Computed values

Calculations on Nb5Ag2 (space group No. 139) with PET-OMat-S (machine-learned potential) yield a B0 of 139 GPa.
Calculations on NaCd2InS4 (space group No. 121) with GGA-PBEsol yield a B0 of 49 GPa.